Computed values

Q: What does r²SCAN give for MgHfPt$_{4}$Zn$_{2}$ in P4/mmm?
A: The absorption of a small sphere in water (400 to 700 nm) is 18 μm²/μm³ and the absorption of a small sphere in water (700 to 1350 nm) is 5.5 μm²/μm³.

Task: estimate the r²SCAN result for ScZr$_{3}$Nb in P-1.
Answer: reflectance (450 nm) 58 %, reflectance (550 nm) 57 %, reflectance (633 nm) 59 % and reflectance (650 nm) 59 %

Task: estimate the r2SCAN+U result for BaCoRhO$_{6}$ in P1.
Answer: bulk over shear modulus 2.61, longitudinal sound speed 5.45 km/s, transverse sound speed 2.75 km/s, mean sound speed 3.08 km/s, Debye temperature 380 K and minimum lattice thermal conductivity 1.0 W/(m K)

Task: estimate the r2SCAN+rVV10 result for rock salt lanthanum monosulfide in Fm-3m.
Answer: permittivity at 633 nm (ε1) -3.4 and permittivity at 633 nm (ε2) 2.0

Q: What does r²SCAN give for Ti$_{2}$Nb$_{3}$Zn$_{3}$ in Pmmm?
A: The elastic constant (C44) is 88.6 GPa, the elastic constant (C55) is 94.3 GPa and the elastic constant (C66) is 79.7 GPa.

Q: What does r²SCAN give for Cu$_{4}$Au$_{5}$Ge in P4/mmm?
A: The mean interband ε2 from 800 to 2500 nm is 36.

Q: What does r²SCAN give for YCoNi$_{2}$Ga$_{4}$ in R-3m?
A: The resistivity times mean free path along worst axis is 35.1 ×10⁻¹⁶ Ω m².

Task: estimate the r2SCAN+rVV10 result for CuICl$_{2}$ in P-1.
Answer: net magnetic moment 0.00 μB/atom